Formula; Case; Method; Remark; Peak cross-section of the O K-edge absorption (1st of 4 peaks) [Mb]; Peak cross-section of the O K-edge absorption (2nd of 4 peaks) [Mb]; Peak cross-section of the O K-edge absorption (3rd of 4 peaks) [Mb]; Peak cross-section of the O K-edge absorption (4th of 4 peaks) [Mb]
amorphous InGaZnO4 of low density (4.75 g/cm³); O atom (neighbours Ga at 1.81 Å (which has 4 O), Zn at 1.89 Å (4 O), Zn at 1.93 Å (4 O)), defect-free, quenched sample 8, 1 eV broadening, energy scale calibrated to ZnO's measured peak; r²SCAN with a full core hole; "not checked against measurements; a learned potential made the glass"; 0.89; 1.02; 0.47; 0.36